Compound; Symmetry; Theory; n-type DOS effective mass [m₀]; Nc at room temperature [per cm³]; CB1–CB2 separation [eV]; Effective mass of holes [m₀]; Density of states effective mass of holes [m₀]; Valence-band effective DOS at room temperature [per cm³]
Ga2S3; Cm; r2SCAN+rVV10; 0.39; 6.2e+18; 0.22; 1.2; 3.9; 2e+20